crystal; functional; remark; defect segregation energy, E_seg, from the TaN bulk to the boundary (negative for attraction) [eV]
diffusion of the pair of substitutional O and a vacancy on N sites along the (10-12) twin boundary in WC-type TaN; RPBE; "not checked against measurements; not relaxed in its magnetic state"; -2.82